Calculated properties

According to vdW-DF, Y2OsPt3Si4 (P-4m2) (-2.4% biaxial strain in the (001) plane) has a theoretical band gap of 0.0 eV.
At the r²SCAN level, rhombohedral GaMn₄Sn₃ (No. 146) shows a crystal density of 7.414 g/cm3, a mean nearest-neighbour distance of 2.680 Å, a lattice parameter along the a axis of 7.439 Å, a c-axis length of 9.052 Å and an average nearest-neighbor distance at the 13-coordinate Sn site of 3.023 Å.
At the PBEsol level, orthorhombic GeSb₂SrZn (No. 36) shows an enthalpy of formation of -0.4 eV per atom.
At the r²SCAN level, AcCd2BiO6 (R3) (-1.2% biaxial strain in the (0001) plane) shows a strain-induced change in total energy of 3.105 meV atom⁻¹ and an average in-plane stress (tensile positive) of -2.586 GPa.